Computed values

compound & space group & theory & compression modulus [GPa] \\
\hline
Pd$_2$LaGeSi & I4mm, no. 107 & GGA-PBEsol & 125 \\
antiperovskite PdCo$_3$N & - & PET-OMat-S (machine-learned potential) & 200 \\
Al$_2$SbBi & I-42d, no. 122 & r²SCAN & 50 \\
La2CuZnSi2 & P-6m2 & GGA-PBEsol & 85 \\